Relaxed structures from a DFT study of these cases:
- C on O's site with added H near the interface of amorphous HfO2 on amorphous InGaZnO4
- C on O's site near the interface of amorphous HfO2 on amorphous InGaZnO4

They can include metastable forms and reference structures, such as a clean host or a free molecule. Learned potentials proposed many of the starting structures, and made any amorphous part.

A periodic cell (CGa20Hf40In20O159Zn20), relaxed in r2SCAN:
260
Lattice="11 0 0 0 11 0 0 0 26.3517" pbc="T T T"
O 7.912 1.087 0.08
O 6.083 8.366 0.105
In 1.869 9.302 0.146
O 4.443 5.663 0.422
O 5.212 0.071 0.466
Ga 0.907 4.426 0.723
O 3.49 8.202 0.682
C 10.534 5.836 0.84
In 9.604 2.153 0.942
Zn 5.215 2.025 1.033
O 0.158 7.277 1.154
Zn 6.987 7.506 1.636
O 7.555 9.797 1.553
O 7.206 5.453 1.707
O 0.722 10.036 1.745
In 4.872 9.551 1.83
In 1.82 0.963 1.861
O 0.706 2.782 1.933
In 9.623 9.534 1.912
Zn 7.269 0.63 2.074
Ga 9.062 5.551 2.13
O 3.615 2.097 2.193
O 1.984 5.263 2.181
In 3.72 6.53 2.196
O 6.603 2.424 2.401
O 8.756 7.52 2.44
O 9.29 0.776 2.64
O 9.21 3.658 2.656
Ga 0.814 6.627 2.803
O 5.363 7.736 2.821
O 3.162 10.412 2.768
Zn 3.011 3.696 2.994
Zn 6.269 4.24 2.965
O 2.069 7.839 3.133
O 5.814 10.846 3.413
O 4.557 4.849 3.534
Ga 1.583 9.587 3.575
Zn 4.179 0.89 3.696
In 0.108 3.778 3.769
O 10.49 5.887 3.821
Zn 8.147 2.464 3.89
O 1.195 0.56 4.026
O 10.381 9.263 3.958
In 10.173 0.349 4.609
O 7.612 5.988 4.594
In 9.102 7.58 4.574
O 1.982 3.898 4.66
In 5.767 7.175 4.802
Ga 6.812 10.375 4.852
O 3.647 6.792 4.999
O 7.273 8.655 5.034
O 6.772 3.259 5.074
O 8.15 0.679 5.221
O 10.195 2.596 5.196
O 3.725 1.677 5.389
O 2.068 9.433 5.438
In 3.625 4.787 5.602
Ga 7.231 4.803 5.943
In 2.005 0.609 6.078
Zn 5.412 2.141 6.062
Ga 2.987 8.012 6.155
O 5.964 0.091 6.343
O 5.602 5.574 6.385
O 9.894 7.542 6.523
O 10.966 10.75 6.5
O 4.748 8.467 6.729
Zn 0.378 8.807 6.795
Ga 10.634 3.061 6.934
Ga 7.725 0.985 7.086
O 0.061 4.772 7.441
O 8.328 4.899 7.423
O 1.804 7.444 7.428
Ga 4.862 10.143 7.483
O 0.992 1.926 7.607
O 3.239 4.477 7.622
Ga 9.751 6.102 7.609
O 6.449 2.251 7.71
O 3.125 10.719 7.711
O 9.184 2.175 7.757
Zn 5.546 6.967 7.754
Zn 1.72 5.621 8.128
O 8.456 10.602 8.067
In 10.393 0.413 8.449
O 7.194 7.269 8.698
O 0.578 9.555 8.844
In 7.795 3.464 8.933
O 5.741 10.411 9.051
Zn 2.027 2.288 9.156
Ga 4.192 4.531 9.283
O 4.499 6.438 9.277
O 10.258 6.687 9.344
In 7.556 9.194 9.258
Ga 2.365 9.999 9.265
Zn 5.497 1.391 9.441
O 3.934 2.67 9.56
O 6.091 4.474 10.021
O 3.638 8.905 9.997
O 2.385 5.406 10.127
Ga 10.886 8.351 10.082
O 2.148 0.473 10.289
O 7.172 1.957 10.281
O 10.083 0.951 10.416
O 9.023 3.975 10.584
In 6.325 6.593 10.566
Ga 3.146 7.146 10.553
O 9.261 9.052 10.608
Ga 9.628 5.699 10.787
O 1.34 2.76 10.943
O 1.39 7.924 11.072
O 6.482 8.773 11.092
Ga 4.915 9.843 11.099
O 5.062 0.67 11.313
In 8.302 0.641 11.363
Zn 0.644 0.627 11.561
In 3.388 1.835 11.574
Ga 1.702 4.41 11.645
O 8.179 6.438 11.625
Zn 6.742 3.329 11.704
O 10.999 5.22 11.909
O 4.54 6.752 11.888
O 3.499 3.918 12.134
In 9.856 3.226 12.435
In 8.573 8.451 12.557
O 0.271 9.961 12.554
O 4.217 9.415 12.777
O 7.924 2.167 12.884
Ga 4.457 5.229 12.888
Ga 1.056 8.343 12.96
O 8.055 10.502 13.03
O 6.182 4.529 13.138
O 10.78 1.566 13.199
O 2.645 1.016 13.328
O 10.389 7.494 13.35
O 2.014 6.706 13.434
Zn 5.51 8.252 13.475
O 1.187 3.924 13.586
Zn 7.756 5.79 13.697
O 7.208 7.623 13.843
O 9.389 4.603 13.97
Zn 10.282 10.724 13.957
Hf 0.225 5.733 14.111
Zn 3.288 10.328 14.156
Hf 1.438 2.131 14.463
Hf 7.423 0.974 14.62
O 4.256 5.525 14.715
O 1.849 8.871 14.73
O 5.657 2.261 15.061
Hf 2.989 7.151 15.257
O 4.711 8.23 15.315
Hf 5.67 4.241 15.39
O 8.974 10.886 15.385
O 0.677 0.325 15.51
O 8.435 2.363 15.709
O 7.343 5.21 15.654
O 6.097 10.841 15.725
O 2.886 2.627 15.843
O 1.647 5.67 15.809
O 0.098 2.801 15.926
O 10.195 6.029 15.89
O 3.36 10.744 16.059
Hf 9.191 4.275 16.171
Hf 4.533 1.274 16.528
Hf 10.005 1.164 16.566
Hf 1.314 9.752 16.713
Hf 5.845 9.051 16.767
O 7.521 8.055 16.922
O 2.4 7.871 17.126
O 10.802 8.278 17.114
O 5.388 4.276 17.322
Hf 0.591 6.427 17.414
Hf 1.771 3.365 17.474
O 10.886 4.352 17.637
O 10.496 10.62 17.814
O 8.305 4.623 17.927
O 5.091 7.419 17.896
O 5.869 1.481 18.041
Hf 6.756 6.122 18.124
Hf 9.045 8.771 18.133
O 9.327 1.977 18.295
O 3.479 2.284 18.262
O 2.258 10.287 18.35
O 2.111 5.164 18.532
O 5.114 9.937 18.518
O 7.963 10.415 18.555
O 1.028 2.009 18.668
Hf 3.554 8.52 19.001
Hf 5.242 3.223 19.146
O 8.119 7.202 19.194
Hf 9.826 3.766 19.276
O 10.585 6.169 19.284
Hf 9.686 0.418 19.648
Hf 2.567 0.861 19.685
O 5.823 5.316 19.663
O 1.677 7.801 19.68
Hf 6.328 0.262 19.753
O 9.983 9.01 19.965
O 6.855 2.528 20.189
Hf 1.372 5.788 20.337
O 4.571 1.283 20.376
O 8.606 4.776 20.46
O 0.53 0.189 20.623
O 4.277 7.617 20.645
O 3.015 9.945 20.613
O 0.407 4.064 20.711
O 9.7 2.214 20.759
O 4.159 3.836 20.762
O 8.126 0.175 20.932
Hf 9.257 6.664 20.888
Hf 0.799 9.136 21.034
O 2.277 2.016 21.39
Hf 4.67 5.721 21.532
O 6.002 9.931 21.45
O 0.161 7.051 21.703
Hf 7.586 3.567 21.761
Hf 0.386 2.267 21.876
O 2.556 5.928 21.943
O 7.951 7.839 21.861
O 6.488 5.214 22.233
Hf 4.197 9.247 22.245
Hf 4.143 2.353 22.308
Hf 7.936 9.788 22.412
O 2.091 8.701 22.596
O 10.097 9.559 22.616
O 4.043 0.242 22.848
O 8.895 5.539 22.77
O 6.182 2.461 22.893
O 5.081 7.411 23.083
O 4.144 4.298 23.182
O 8.759 2.858 23.273
Hf 1.579 6.951 23.399
O 0.6 0.851 23.469
O 0.439 3.432 23.518
Hf 7.222 6.721 23.506
O 8.531 0.116 24.05
O 7.259 8.776 24.119
O 3.267 2.155 24.301
Hf 9.675 4.44 24.342
O 0.035 6.096 24.374
Hf 10.42 10.466 24.411
O 6.136 0.327 24.572
Hf 7.33 2.021 24.597
O 3.949 9.284 24.55
O 2.952 6.336 24.714
O 5.886 5.821 24.844
Hf 4.144 0.275 24.871
O 0.654 8.686 24.928
Hf 1.19 2.128 25.008
Hf 3.999 4.324 25.15
O 8.479 6.379 25.124
Hf 4.607 7.406 25.3
O 8.165 3.69 25.562
Hf 10.122 7.311 25.684
O 5.543 3.041 25.75
Hf 7.26 10.038 25.801
O 10.695 3.373 25.91
O 10.847 0.833 25.961
O 2.255 3.714 26.025
O 9.32 9.289 25.997
O 2.41 0.388 26.125
Zn 6.762 4.834 26.283

A periodic cell (CGa20Hf40In20O159Zn20, charge +1, net moment 1 μB), relaxed in r2SCAN:
260
Lattice="11 0 0 0 11 0 0 0 26.3517" pbc="T T T"
O 7.913 1.195 0.035
O 6.073 8.392 0.096
In 1.756 9.194 0.249
O 5.218 0.076 0.456
O 4.33 5.685 0.452
C 10.36 5.059 0.645
O 3.485 8.231 0.708
Ga 1.177 4.435 0.888
Zn 5.243 2.018 1.037
In 9.61 2.11 1.05
O 0.272 7.65 1.084
Zn 6.981 7.427 1.542
O 7.611 9.823 1.509
O 7.177 5.364 1.672
In 1.871 0.983 1.844
In 4.894 9.546 1.816
O 0.713 10.197 1.767
O 0.725 2.793 1.905
In 9.661 9.528 1.888
Zn 7.278 0.621 2.079
Ga 9.025 5.479 2.118
O 3.625 2.119 2.196
O 1.99 5.34 2.273
In 3.745 6.557 2.278
O 8.784 7.445 2.271
O 6.596 2.381 2.45
Ga 0.768 6.785 2.638
O 9.295 0.736 2.669
O 9.197 3.606 2.746
O 5.424 7.732 2.804
O 3.198 10.438 2.761
Zn 6.276 4.198 3.009
Zn 3.079 3.641 3.144
O 2.065 7.892 3.155
O 5.841 10.812 3.408
O 4.572 4.848 3.567
O 10.47 5.895 3.59
Ga 1.636 9.648 3.591
Zn 4.23 0.882 3.701
In 0.122 3.805 3.789
O 10.361 9.234 3.924
O 1.215 0.583 4.05
Zn 8.149 2.438 3.978
In 9.12 7.563 4.51
In 10.193 0.331 4.621
O 7.646 5.984 4.555
O 1.98 3.939 4.705
In 5.809 7.214 4.805
O 3.683 6.837 4.947
Ga 6.839 10.383 4.86
O 7.329 8.665 5.004
O 6.753 3.294 5.081
O 8.165 0.698 5.231
O 10.225 2.598 5.207
O 3.738 1.703 5.364
O 2.111 9.472 5.44
In 3.644 4.857 5.635
Ga 7.248 4.833 5.94
In 2.023 0.628 6.094
Zn 5.403 2.161 6.086
Ga 3.012 8.035 6.131
O 5.974 0.098 6.337
O 5.633 5.636 6.37
O 9.935 7.493 6.457
O 10.975 10.724 6.498
O 4.774 8.48 6.716
Zn 0.389 8.784 6.797
Ga 10.644 3.054 6.952
Ga 7.726 0.987 7.106
O 0.078 4.766 7.443
O 8.341 4.9 7.417
O 1.827 7.428 7.381
Ga 4.878 10.152 7.488
O 1 1.913 7.614
O 3.266 4.494 7.627
Ga 9.768 6.1 7.602
O 6.453 2.259 7.712
O 3.145 10.735 7.719
O 9.189 2.17 7.763
Zn 5.552 6.992 7.777
Zn 1.729 5.623 8.141
O 8.462 10.586 8.052
In 10.398 0.393 8.445
O 7.209 7.271 8.705
O 0.596 9.537 8.835
In 7.8 3.47 8.938
O 5.757 10.42 9.053
Zn 2.021 2.279 9.175
Ga 4.196 4.535 9.306
O 4.509 6.442 9.289
O 10.273 6.689 9.333
In 7.564 9.197 9.271
Ga 2.376 10.004 9.266
Zn 5.494 1.397 9.453
O 3.931 2.673 9.565
O 6.094 4.474 10.035
O 3.648 8.907 9.993
O 2.391 5.409 10.13
Ga 10.898 8.351 10.091
O 2.146 0.471 10.294
O 7.176 1.958 10.275
O 10.091 0.933 10.406
O 9.039 3.976 10.575
In 6.334 6.594 10.577
Ga 3.154 7.152 10.566
O 9.27 9.045 10.61
Ga 9.635 5.703 10.78
O 1.339 2.761 10.953
O 1.398 7.92 11.082
O 6.482 8.773 11.097
Ga 4.918 9.847 11.106
O 5.061 0.673 11.319
In 8.312 0.65 11.36
Zn 0.642 0.616 11.567
In 3.385 1.836 11.584
O 8.187 6.437 11.626
Zn 6.735 3.329 11.709
Ga 1.697 4.413 11.652
O 10.995 5.225 11.915
O 4.543 6.752 11.9
O 3.496 3.92 12.137
In 9.849 3.236 12.442
In 8.573 8.447 12.559
O 0.265 9.95 12.558
O 4.21 9.411 12.774
O 7.913 2.17 12.878
Ga 4.455 5.227 12.897
Ga 1.05 8.332 12.97
O 8.055 10.503 13.019
O 10.757 1.557 13.192
O 6.183 4.53 13.153
O 2.628 1.005 13.325
O 2.007 6.69 13.446
O 10.383 7.488 13.364
Zn 5.5 8.241 13.468
O 1.17 3.916 13.589
Zn 7.757 5.794 13.718
O 7.202 7.621 13.841
Zn 10.252 10.713 13.945
O 9.376 4.604 13.983
Hf 0.215 5.727 14.125
Zn 3.271 10.315 14.149
Hf 1.414 2.117 14.457
Hf 7.4 0.969 14.607
O 4.248 5.508 14.725
O 1.84 8.855 14.734
O 5.633 2.252 15.052
Hf 2.983 7.133 15.263
O 4.702 8.214 15.307
Hf 5.67 4.23 15.385
O 8.943 10.874 15.378
O 0.655 0.315 15.505
O 8.41 2.361 15.691
O 7.332 5.215 15.691
O 6.07 10.834 15.713
O 2.862 2.606 15.838
O 1.642 5.654 15.831
O 0.072 2.795 15.918
O 10.188 6.019 15.907
O 3.334 10.722 16.055
Hf 9.185 4.263 16.185
Hf 9.978 1.157 16.547
Hf 4.502 1.259 16.509
Hf 1.304 9.745 16.703
Hf 5.834 9.041 16.752
O 7.515 8.059 16.898
O 2.399 7.862 17.132
O 10.798 8.265 17.123
O 5.363 4.273 17.32
Hf 0.592 6.418 17.433
Hf 1.754 3.356 17.466
O 10.882 4.346 17.635
O 10.469 10.608 17.808
O 5.086 7.403 17.891
O 5.828 1.467 18.027
O 8.304 4.606 17.955
Hf 6.735 6.097 18.107
Hf 9.027 8.761 18.111
O 9.311 1.994 18.258
O 3.445 2.274 18.258
O 2.233 10.286 18.35
O 5.099 9.919 18.511
O 7.944 10.407 18.548
O 2.102 5.129 18.562
O 1.001 2.016 18.68
Hf 3.545 8.506 18.986
Hf 5.194 3.216 19.124
O 8.104 7.184 19.161
Hf 9.825 3.793 19.282
O 10.585 6.114 19.306
Hf 9.665 0.433 19.608
Hf 6.302 0.254 19.725
Hf 2.515 0.86 19.69
O 5.831 5.286 19.673
O 1.665 7.767 19.668
O 9.96 8.903 19.975
O 6.829 2.51 20.133
O 4.53 1.275 20.372
Hf 1.371 5.764 20.366
O 8.631 4.796 20.519
O 0.492 0.161 20.606
O 4.261 7.601 20.637
O 2.978 9.924 20.604
O 9.722 2.199 20.676
O 4.144 3.829 20.767
O 0.382 4.068 20.825
O 8.111 0.177 20.912
Hf 9.242 6.736 20.867
Hf 0.807 9.114 21.003
O 2.216 2.01 21.423
O 5.974 9.936 21.431
Hf 4.667 5.719 21.548
Hf 7.511 3.561 21.685
O 0.156 7.047 21.722
O 7.871 7.851 21.841
Hf 0.307 2.27 21.906
O 2.548 5.936 21.975
Hf 4.171 9.221 22.232
Hf 4.121 2.32 22.282
O 6.486 5.216 22.265
Hf 7.876 9.783 22.373
O 2.071 8.7 22.592
O 10.068 9.549 22.609
O 4.029 0.213 22.839
O 6.173 2.397 22.829
O 8.905 5.701 22.801
O 8.859 2.817 23.047
O 5.078 7.403 23.075
O 4.142 4.272 23.191
O 0.664 0.778 23.441
Hf 1.528 6.968 23.416
Hf 7.191 6.745 23.554
O 0.365 3.352 23.684
O 8.547 0.136 24.004
O 7.258 8.799 24.119
Hf 9.6 4.475 24.189
O 3.306 2.102 24.295
Hf 10.428 10.433 24.341
Hf 7.4 1.945 24.436
O 0.026 6.075 24.489
O 3.95 9.255 24.519
O 6.139 0.309 24.551
O 2.913 6.349 24.715
Hf 4.151 0.215 24.865
Hf 1.323 2.013 24.946
O 5.825 5.855 24.884
O 0.618 8.663 24.885
O 7.857 3.819 25.027
Hf 3.986 4.352 25.15
O 8.459 6.46 25.231
Hf 4.552 7.415 25.33
O 5.442 3.1 25.828
Hf 10.141 7.321 25.793
Hf 7.271 10.051 25.788
O 10.784 1.109 25.903
O 9.352 9.322 25.94
O 2.169 3.67 25.955
O 2.361 0.326 26.075
O 10.028 3.937 26.242
Zn 6.713 4.752 26.258

A periodic cell (CGa20Hf40In20O159Zn20, charge +1, net moment 1 μB), relaxed in r2SCAN:
260
Lattice="11 0 0 0 11 0 0 0 26.3517" pbc="T T T"
In 1.938 9.332 0.047
O 7.87 1.065 0.068
O 6.065 8.374 0.092
O 4.458 5.649 0.406
O 5.204 0.068 0.455
O 3.48 8.173 0.706
Ga 0.99 4.318 0.79
In 9.531 2.203 0.876
C 10.648 5.761 0.919
Zn 5.217 2.033 1.022
O 0.27 7.053 1.074
Zn 7.019 7.547 1.619
O 7.551 9.79 1.562
O 7.201 5.467 1.703
O 0.744 9.998 1.687
In 1.826 0.949 1.846
In 4.858 9.544 1.822
In 9.63 9.66 1.899
O 0.734 2.763 1.958
Zn 7.243 0.63 2.067
Ga 9.03 5.542 2.141
O 3.628 2.088 2.189
O 2.046 5.237 2.211
In 3.774 6.505 2.191
O 8.85 7.521 2.312
O 6.635 2.443 2.361
O 9.289 0.813 2.617
O 9.234 3.673 2.616
O 5.395 7.738 2.809
O 3.158 10.414 2.758
Ga 0.906 6.581 2.869
Zn 6.283 4.237 2.98
Zn 3.049 3.657 3.054
O 2.076 7.856 3.127
O 5.811 10.852 3.398
O 4.574 4.847 3.544
Ga 1.576 9.598 3.558
Zn 4.174 0.878 3.698
O 10.484 5.864 3.741
In 0.121 3.744 3.775
Zn 8.158 2.459 3.871
O 10.372 9.29 3.923
O 1.184 0.562 4.004
O 7.652 6.005 4.545
In 9.12 7.606 4.522
In 10.172 0.363 4.621
O 1.981 3.927 4.679
In 5.782 7.201 4.8
Ga 6.815 10.39 4.838
O 6.781 3.288 5.034
O 3.654 6.81 4.972
O 7.301 8.672 4.976
O 8.149 0.696 5.204
O 10.178 2.6 5.194
O 3.723 1.689 5.375
O 2.074 9.445 5.417
In 3.641 4.819 5.612
Ga 7.26 4.826 5.91
Zn 5.414 2.157 6.048
In 2.01 0.608 6.076
Ga 2.998 8.028 6.138
O 5.964 0.101 6.324
O 5.636 5.612 6.352
O 9.921 7.528 6.469
O 10.973 10.749 6.492
O 4.769 8.474 6.701
Zn 0.387 8.804 6.8
Ga 10.633 3.066 6.941
Ga 7.724 0.991 7.083
O 0.073 4.779 7.422
O 8.341 4.904 7.398
O 1.818 7.445 7.404
Ga 4.871 10.149 7.473
O 0.995 1.928 7.596
O 3.261 4.494 7.616
Ga 9.762 6.11 7.588
O 6.453 2.267 7.685
O 3.129 10.709 7.698
O 9.185 2.177 7.753
Zn 5.55 6.975 7.756
O 8.46 10.595 8.038
Zn 1.728 5.626 8.127
In 10.392 0.409 8.445
O 7.2 7.278 8.693
O 0.581 9.55 8.831
In 7.79 3.475 8.924
O 5.751 10.425 9.035
Zn 2.02 2.286 9.157
Ga 4.194 4.535 9.291
O 4.502 6.445 9.273
O 10.262 6.691 9.325
In 7.558 9.205 9.257
Ga 2.368 10.001 9.261
Zn 5.49 1.397 9.438
O 3.93 2.673 9.554
O 6.091 4.48 10.019
O 3.643 8.911 9.993
O 2.386 5.41 10.12
Ga 10.888 8.353 10.079
O 2.139 0.475 10.279
O 7.167 1.963 10.267
O 10.078 0.945 10.409
O 9.025 3.979 10.568
In 6.326 6.603 10.565
Ga 3.146 7.152 10.552
O 9.263 9.052 10.602
Ga 9.627 5.704 10.772
O 1.336 2.762 10.941
O 1.389 7.926 11.07
O 6.481 8.783 11.088
Ga 4.911 9.846 11.109
O 5.056 0.672 11.307
In 8.295 0.652 11.36
Zn 0.637 0.625 11.559
In 3.381 1.838 11.573
Ga 1.695 4.413 11.642
O 8.18 6.442 11.617
Zn 6.735 3.336 11.699
O 10.991 5.223 11.904
O 4.538 6.757 11.885
O 3.495 3.923 12.125
In 9.846 3.235 12.432
In 8.569 8.453 12.551
O 0.27 9.963 12.559
O 4.211 9.415 12.782
O 7.912 2.174 12.878
Ga 4.451 5.233 12.885
Ga 1.048 8.341 12.961
O 8.064 10.509 13.028
O 6.178 4.535 13.14
O 10.764 1.568 13.194
O 2.634 1.016 13.325
O 2.004 6.705 13.438
O 10.381 7.494 13.351
Zn 5.502 8.249 13.48
O 1.177 3.925 13.582
Zn 7.754 5.795 13.701
O 7.203 7.625 13.837
Zn 10.259 10.726 13.949
O 9.377 4.604 13.975
Hf 0.213 5.732 14.113
Zn 3.271 10.326 14.154
Hf 1.42 2.13 14.456
Hf 7.413 0.978 14.619
O 4.245 5.521 14.713
O 1.837 8.866 14.738
O 5.646 2.263 15.054
Hf 2.977 7.142 15.26
O 4.699 8.222 15.317
Hf 5.664 4.243 15.381
O 8.961 10.89 15.39
O 0.662 0.324 15.517
O 8.423 2.367 15.712
O 7.333 5.218 15.672
O 6.085 10.843 15.722
O 2.869 2.623 15.839
O 1.633 5.664 15.815
O 0.086 2.803 15.925
O 10.182 6.028 15.896
O 3.35 10.736 16.06
Hf 9.177 4.277 16.18
Hf 4.514 1.275 16.512
Hf 9.995 1.166 16.569
Hf 1.298 9.744 16.707
Hf 5.823 9.056 16.764
O 7.502 8.066 16.922
O 2.386 7.862 17.133
O 10.788 8.276 17.123
O 5.369 4.278 17.315
Hf 0.579 6.423 17.42
Hf 1.752 3.361 17.466
O 10.87 4.351 17.64
O 10.467 10.617 17.83
O 5.071 7.418 17.901
O 5.843 1.476 18.034
O 8.294 4.628 17.95
Hf 6.737 6.123 18.116
Hf 9.028 8.771 18.133
O 9.317 1.998 18.296
O 3.458 2.284 18.256
O 2.245 10.27 18.35
O 2.098 5.157 18.536
O 5.093 9.929 18.528
O 7.949 10.418 18.567
O 1.014 1.989 18.654
Hf 3.534 8.508 18.995
Hf 5.212 3.224 19.124
O 8.101 7.195 19.183
Hf 9.805 3.8 19.287
O 10.574 6.145 19.302
Hf 9.653 0.446 19.638
Hf 6.298 0.257 19.742
Hf 2.538 0.854 19.666
O 5.815 5.306 19.666
O 1.659 7.789 19.691
O 9.964 8.927 19.987
O 6.827 2.523 20.167
Hf 1.367 5.779 20.344
O 4.543 1.276 20.372
O 8.619 4.803 20.527
O 0.489 0.18 20.617
O 2.97 9.93 20.622
O 0.413 4.047 20.708
O 4.259 7.613 20.658
O 9.666 2.231 20.765
O 4.135 3.84 20.75
O 8.099 0.185 20.929
Hf 9.244 6.72 20.891
Hf 0.783 9.129 21.038
O 2.255 2.001 21.38
Hf 4.662 5.712 21.528
O 5.969 9.938 21.453
Hf 7.536 3.56 21.729
O 0.151 7.032 21.737
O 7.887 7.857 21.847
Hf 0.366 2.273 21.857
O 2.541 5.925 21.961
O 6.49 5.232 22.24
Hf 4.161 9.237 22.233
Hf 4.117 2.345 22.281
Hf 7.895 9.802 22.399
O 2.063 8.683 22.625
O 10.066 9.561 22.614
O 4.013 0.22 22.847
O 8.917 5.653 22.848
O 6.153 2.44 22.877
O 5.066 7.454 23.123
O 4.148 4.296 23.164
O 8.704 2.921 23.27
Hf 1.538 6.932 23.413
O 0.588 0.86 23.459
O 0.404 3.449 23.507
Hf 7.223 6.741 23.524
O 8.513 0.16 24.025
O 7.296 8.782 24.136
O 3.254 2.162 24.269
Hf 9.673 4.451 24.344
Hf 10.388 10.495 24.384
O 6.117 0.309 24.543
O 0.016 6.117 24.529
Hf 7.3 2.019 24.58
O 3.842 9.296 24.637
O 2.937 6.317 24.713
O 5.884 5.809 24.831
Hf 4.129 0.297 24.855
O 0.585 8.692 24.948
Hf 1.179 2.135 24.994
Hf 4.015 4.314 25.128
O 8.45 6.392 25.231
Hf 4.582 7.392 25.306
O 8.21 3.647 25.625
O 5.556 3.018 25.717
Hf 10.055 7.389 25.762
Hf 7.22 10.05 25.8
O 10.806 0.869 25.946
O 10.732 3.409 25.915
O 2.301 3.667 26.038
O 9.296 9.324 25.994
O 2.387 0.436 26.108
Zn 6.79 4.848 26.267
